Calculated properties

formula; system; functional; remark; adsorption energy before reaction (negative if bound) [eV]; reaction energy (from the separated reactants to the separated products) [eV]; reaction energy (from the separated reactants to the separated products, at the best site found) [eV]; reaction energy (from the separated reactants to the adsorbed products, before desorption) [eV]; desorption energy of the gaseous product [eV]
α-cristobalite SiO₂(101) surface with 4.9 single silanol groups/nm²; reaction OH* + NH3 → NH2* + H2O (surface group's replacement), simulation box cross-sectional area: 1.63 nm2; r²SCAN+rVV10; not checked against measurements; -0.73; 0.47; 0.41; -0.29; 0.76